{"formula": "Li₂Cu₂WS₄", "sg": "No. 121", "xc": "r²SCAN", "remark": "doubtful: it includes the strain energy of another functional's geometry", "formation energy [eV/atom]": -0.6}
{"formula": "EuInF₅", "sg": "No. 19", "xc": "PBE+U", "formation energy [eV/atom]": -3.4}
{"formula": "Au₂Nb₃S₆Te", "sg": "No. 189", "xc": "r²SCAN+rVV10", "formation energy [eV/atom]": -0.9}
{"formula": "ZrCu", "sg": "P4/nmm", "xc": "GGA-PBEsol", "formation energy [eV/atom]": -0.1}
{"formula": "GeSnO₃", "sg": "No. 221", "xc": "GGA-PBEsol", "formation energy [eV/atom]": -1.1}
{"formula": "In₃Se₂S", "sg": "No. 8", "xc": "r²SCAN+rVV10", "remark": "doubtful: it includes the strain energy of another functional's geometry", "formation energy [eV/atom]": -0.7}
{"formula": "Ge₄Si₅C₅", "sg": "No. 8", "xc": "r²SCAN", "formation energy [eV/atom]": 0.5}
{"formula": "Al₄C₂Ge", "sg": "No. 160", "xc": "GGA-PBE", "formation energy [eV/atom]": 0.1}
{"formula": "BaZrGe₂Si₂", "sg": "No. 44", "xc": "GGA-PBEsol", "remark": "doubtful: it includes the strain energy of another functional's geometry", "formation energy [eV/atom]": -0.4}
{"formula": "WMoSe2S2", "sg": "P-6m2", "xc": "rev-vdW-DF2", "remark": "doubtful: it includes the strain energy of another functional's geometry", "formation energy [eV/atom]": -0.8}
{"formula": "Pb₂ZrHfO₆", "sg": "No. 25", "xc": "GGA-PBE", "formation energy [eV/atom]": -2.5}
{"formula": "ZnIn₂P₂Br₂", "sg": "No. 160", "xc": "rVV10", "formation energy [eV/atom]": -0.4}